{"compound": "regular hafnium-oxygen bond near the interface of amorphous HfO2 on amorphous SiO2", "system": "2.1 Å into the amorphous HfO2 from interface 1, total charge 0, reaction: among the atoms of Hf-O + NH3, a step that breaks Hf-O, Hf-O, Hf-O, Hf-O, Hf-O, Hf-O, Hf-O and N-H and forms Hf-O, Hf-N, Hf-O and O-H", "method": "r2SCAN+rVV10", "remark": "one path at one site in one model; an end point may not be fully relaxed; not checked against measurements", "IS energy referenced to the separated reactants, neutral site and gas-phase NH3 [eV]": -0.70, "final-state energy on the reaction path, measured from the unreacted neutral site and isolated NH3 [eV]": 1.82}
{"compound": "regular Si-O bond near the interface of HfO2/SiO2 on Si0.75Ge0.25(001) strained to Si", "system": "0.5 Å into the amorphous SiO2 from interface 1, the upper (001) face of Si0.75Ge0.25 against SiO2, total charge 0, reaction: Si-O + NH3 → Si-NH2 + H-O", "method": "HSE06", "remark": "one path at one site in one model; may include a change elsewhere in the stack; not checked against measurements", "IS energy referenced to the separated reactants, neutral site and gas-phase NH3 [eV]": -1.70, "saddle-point energy relative to the neutral site and NH3 at infinite separation [eV]": 1.39}
{"compound": "a regular Zn-O bond near the interface of amorphous SiO2 on amorphous InGaZnO4", "system": "0.6 Å into the amorphous SiO2 from interface 1, total charge 0, reaction: among the atoms of Zn-O + NH3, a step that breaks In-O, In-O, Zn-O, Zn-O, Zn-O, Si-N and N-H and forms In-O, Zn-N, Zn-O, Zn-N and O-H", "method": "HISS", "remark": "one path at one site in one model; may include a change elsewhere in the stack; not checked against measurements", "IS energy referenced to the separated reactants, neutral site and gas-phase NH3 [eV]": -0.50, "final-state energy on the reaction path, measured from the unreacted neutral site and isolated NH3 [eV]": 1.90}